Q: What does r²SCAN give for a-HfAlON (21.5 at.% Hf, 17.6 at.% Al, 43.8 at.% O and 17 at.% N) (remark: a learned potential made the glass)?
A: The εs is 18.4.